Calculated properties

At the HSE06 with spin-orbit coupling level, Ca2PCl in Fd-3m, #227 shows an Eg^dir − Eg (HSE06+SOC) of 0.00 eV. At the HSE06 with spin-orbit coupling level, Ba3S2F2 in R-3m, #166 shows an Eg^dir − Eg (HSE06+SOC) of 0.15 eV. At the HSE06 with spin-orbit coupling level, InAsO4 in P2/c, #13 shows an Eg^dir − Eg (HSE06+SOC) of 0.12 eV.